Calculated properties

PBE predicts that FeCoPtNi [Cm] (remark: doubtful: it includes the strain energy of another functional's geometry) has a formation energy referenced to the Pmm2 phases of FePt2Ni and FeCo2Ni of -15.95 meV per atom.